Compound & Space group & System & Method & Density of states N(E) averaged over approximately E$_{F}$ ± 0.2 eV [states/eV per atom] \\
\hline
Zr2MoRh & Fm-3m & (110) surface, 9.2 Å film & r2SCAN & 0.970 \\